Simulation summary

Compound; Symmetry; Functional; Lowest optical phonon at the zone centre (negative if imaginary) [cm⁻¹]; Electron-phonon coupling constant λ; Electrons' mean free path at 300 K [nm]
MgIrCuAl; F-43m; DFT-r2SCAN; 128.7; 0.258; 18.08